Computed values

Li2GeWO6 (P4/m) / PET-MAD-S 1.6 (machine-learned potential) / c44 89.54 GPa
β-LiAl (Fd-3m) / PET-OMat-S (machine-learned potential) / lowest q = 0 optical phonon frequency ν_opt (minus sign if imaginary) 266.7 cm-1